Computed values

compound & symmetry & case & functional & result \\
\hline
USbS & I4/mmm & - & PBEsol+SOC & D(E) averaged from about 0.2 eV below to about 0.2 eV above E$_{F}$ 1.415 states/eV per atom; highest spin magnetic moment among all atomic sites 1.911 μB; maximum on-site orbital magnetic moment (absolute value) 2.356 μB \\
La$_{2}$Ag$_{3}$Pd & Pmm2 & in the La$_{2}$Ag$_{3}$Ni lattice & r²SCAN+rVV10 & calculated band gap 0.00 eV \\